{"formula": "Mn4SSe3", "sg": "Cm", "xc": "DFT-PBEsol", "remark": "not the ground state", "magnetic moment per atom [μB/atom]": 2.41}
{"formula": "NiCoS2", "sg": "P-4m2", "case": "+1% uniaxial strain along [100]", "xc": "rVV10", "magnetic moment per atom [μB/atom]": 0.00}
{"formula": "antiperovskite Co4N", "xc": "DFT-PBEsol", "magnetic moment per atom [μB/atom]": 1.23}
{"formula": "HfMn3P2", "sg": "I4mm", "xc": "AM05", "magnetic moment per atom [μB/atom]": 1.02}
{"formula": "NiPSe3", "sg": "C2/m", "case": "biaxial ε∥ = +2.4%, (001) plane", "xc": "optB86b-vdW", "remark": "not the ground state", "magnetic moment per atom [μB/atom]": 0.32}
{"formula": "MnTe5", "sg": "P2/m", "xc": "MS1", "magnetic moment per atom [μB/atom]": 0.00}
{"formula": "AuCrS2", "sg": "R-3m", "case": "-2% biaxial strain in the (10-10) plane", "xc": "r²SCAN50", "magnetic moment per atom [μB/atom]": 0.00}
{"formula": "AuCoRh2", "sg": "I-4m2", "xc": "DFT-PBEsol", "magnetic moment per atom [μB/atom]": 0.68}
{"formula": "D019 Co3W", "sg": "P63/mmc", "xc": "optB88-vdW", "magnetic moment per atom [μB/atom]": 0.22}
{"formula": "CaMn2P2", "sg": "I4/mmm", "xc": "DFT (LDA)", "magnetic moment per atom [μB/atom]": 0.34}
{"formula": "CoMo3", "sg": "Immm", "case": "uniaxially strained by +1% along [001]", "xc": "DFT-r2SCAN", "magnetic moment per atom [μB/atom]": 0.54}
{"formula": "Br6MoNa2", "sg": "R-3", "xc": "DFT-r2SCAN", "magnetic moment per atom [μB/atom]": 0.22}
{"formula": "Pt3Ni2In", "sg": "P4/mmm", "xc": "PBEsol+SOC", "magnetic moment per atom [μB/atom]": 0.22}
{"formula": "BaCo2F6", "sg": "P-31m", "case": "uniaxially strained by +2.4% along [11-20]", "xc": "DFT-PBEsol", "magnetic moment per atom [μB/atom]": 0.67}
{"formula": "As2Co2O7", "sg": "C2/m", "case": "at 15 gigapascals", "xc": "PBEsol+SOC", "magnetic moment per atom [μB/atom]": 0.54}
{"formula": "CrRbS2", "sg": "R3m", "case": "biaxial ε∥ = +1%, (10-10) plane", "xc": "rVV10+U", "magnetic moment per atom [μB/atom]": 0.75}